DFT results

| Crystal | System | Theory | Remark | Transition-state energy relative to the separated reactants [eV] | Change in transition-state energy due to the inhibitor (inhibited − uninhibited, most favorable site on each) [eV] |
|---|---|---|---|---|---|
| OH-terminated amorphous SiO2 (4.1 OH nm⁻²) | reaction O-H* + HfCp(NMe2)3 → O-Hf(C5H5)(NMe2)2* + HNMe2 (HfCp(NMe2)3 = (cyclopentadienyl)tris(dimethylamido)hafnium) at a full inhibitor layer of butanoic acid (bound by nPrCOOH + OH* → C4H7O2* + H2O; 3.4 per nm²), less one molecule per cell,, slab cell with a surface area of 1.45 nm² | r2SCAN+rVV10 | not checked against measurements; from a constrained structure, not a true saddle; one patch of a glass that a learned potential made; the slab has a lower form | -1.44 | 0.15 |